Within r2SCAN, an O-site vacancy next to a Si dopant on a Ga site in InGaZnO4 (IGZO) (P2/m, monoclinic) (Ga and Zn arranged in rows, +1 charge state, slightly distorted from Cs to C1 symmetry) is found to have a mean distance from Si to 4 O neighbours (for the defect's Si) of 1.645 Å and a net spin moment of 0 μB.